| Compound | Symmetry | Case | Theory | Calculated VBM–CBM gap [eV] | observed |
|---|---|---|---|---|---|
| CuKS | P-6m2 | - | r2SCAN0 | 2.50 | - |
| Ga2Si2O7 | C2/m | at the lattice parameters of Al2Si2O7 | sX-LDA | 6.11 | - |
| MgCa3Te4 | Pm-3m | - | B1WC | 1.07 | - |
| MgHN | Ama2 | - | revTPSS | 2.49 | - |
| AuCaSrSb | F-43m | uniaxial [100] strain of +1.5%, laterally clamped | HSE06 | 0.63 | - |
| PdSrSb | P-6m2 | +2% axial strain in the [1-100] direction | r2SCAN-L | 0.00 | - |
| SnGeSe4 | P-42c | - | HSE06 | 1.23 | - |
| ScAgSeTe | R-3m | at 0.5 GPa | MN12-L | 1.22 | - |
| Sr4BaN2Te2 | C2/m | - | r2SCAN+D3(BJ) | 1.04 | - |
| SnFr2Cl4 | I4/mmm | at the lattice parameters of Fr2GeCl4 | r2SCAN | 1.24 | - |
| Ir6WTi | P4/mmm | - | HSE06 | 0.00 | - |
| ZnSrBa2 | P4mm | - | LDA (VWN) | 0.00 | - |
| Ag2CuSiTe4 | I-42m | - | TM | 0.00 | - |
| 1T-HfSe2 | P-3m1 | P = 6 GPa | PBE0 | 1.26 | HfSe2 (P-3m1) at ambient pressure: band gap = 1.1 eV |
| Mg3SOSe | Cc | - | HSE06 | 2.71 | - |
| AgTeO | P1 | - | HSE06 | 1.37 | - |